Computed values

a (110) superlattice of rutile TiO2 and ZrO2, 2 and 1 cation planes in turn, stress-free, space group P-1 | r²SCAN+rVV10 (remark: not checked against measurements; the rutile cell can't hold a distortion that may lower it) | share of O in the valence band edge 0.99 | share of Ti in the conduction band edge 0.92 | share of O in the conduction band edge 0.05
yttrium copper silicide (Y3Cu4Si4) (Immm, no. 71), r2SCAN-optimized geometry with lattice parameters a < b < c | r²SCAN + spin-orbit coupling + Boltzmann transport with a constant mean free path (remark: the same calculation in r2SCAN missed its lab check; so anisotropic that a polycrystal's value can lie far from the mean) | ordinary weak-field Hall coefficient at 295 K (negative if electron-like) (field along a) 4.43 ×10⁻¹⁰ m³/C | ordinary weak-field Hall coefficient at 295 K (negative if electron-like) (field along b) 7.28 ×10⁻¹⁰ m³/C | ordinary weak-field Hall coefficient at 295 K (negative if electron-like) (field along c) 12.4 ×10⁻¹⁰ m³/C | ordinary weak-field Hall coefficient at 295 K (negative if electron-like) (averaged over directions) 8.05 ×10⁻¹⁰ m³/C
LiNbO3-type LiTaO3, Zn replacing Li, μi = μi(pure element) for every species | HSE (remark: not checked against measurements) | formation energy with Fermi level in mid gap 1.07 eV | most stable charge with Fermi level in mid gap 1 e | formation energy with Fermi level at valence band top (charge +1) -1.67 eV | formation energy with Fermi level at valence band top (charge 0) 3.58 eV
bare, unpassivated (-111) surface of the monoclinic polymorph of HfO2, C atom (in C9H24HfN3; bonded to 2 H, N and C; one of 3 alike) of the adsorbed product of the step Hf(NEtMe)4 → Hf(NEtMe)3* + NEtMe*, at a coverage of 0.76/nm² | r²SCAN ΔSCF on r²SCAN+rVV10 geometries (remark: not checked against measurements; the product may have lower forms) | core-level C 1s binding-energy shift (relative to C bonded to 2 H, N and C in gaseous Hf(NEtMe)4) 0.17 eV | initial-state part of the C 1s shift (relative to C bonded to 2 H, N and C in gaseous Hf(NEtMe)4) 1.11 eV | final-state (screening) part of the C 1s shift (relative to C bonded to 2 H, N and C in gaseous Hf(NEtMe)4) -0.94 eV
scandium substituted on the hafnium site at the 180° domain wall on (100) in ferroelectric Pca2_1 HfO2, with the tetragonal pattern reversed and the polar layers in register, charge -1, defect at (0, 0, 0) of the non-polar parent's cell, one defect per 51 Å² of wall, wall moving with oxygen crossing the cation plane | LDA on r²SCAN+rVV10 geometries (remark: not checked against measurements) | barrier for the same area of wall without the defect 0.124 eV
interstitial F in amorphous Ga-Zn-O with an Ga/Zn atomic ratio of 1/1, site of a threefold-coordinated fluoride anion at charge -1, F–Zn distances of 1.95, 1.97 and 2.43 Å, Fermi energy at the conduction band edge, with respect to ½F2 | HISS (remark: a learned potential made the glass; not checked against measurements; one site in one model) | formation energy (charge -1) -4.68 eV
amorphous InGaZnO4, O atom (bonded to 3 In and 1 Zn; 3.55 Å from the defect) at interstitial H (charge -1; as a hydroxyl; nearest metals Zn at 2.4 Å, In at 2.6 Å, In at 2.6 Å, Zn at 2.8 Å and In at 3.2 Å) | r²SCAN (remark: such values missed their lab check; a learned potential made the glass; it may ionize in a larger cell; metals trap two of the electrons, and in HSE06 such forms are almost never as stable as charge +1; includes a lasting rearrangement of the glass; the sign means little, as η is near 1) | quadrupole coupling C_Q of ¹⁷O 2.22 MHz | field-gradient asymmetry η 0.91
polar o-ZrO2 with 6.25% of the cations replaced by Ti, (111) epitaxial film, biaxial strain of -1%, alloy modelled by one Zr30Ti2O64 SQS, spatially uniform switching where the spacer layers turn polar and the polar layers turn into spacers | r²SCAN (remark: not checked against measurements) | switching barrier 35.0 meV per formula unit | energy of the reversed state relative to the start, with the dopants left in place 0.0 meV per formula unit | spontaneous polarization (half the charge switched along c) 53.5 μC/cm²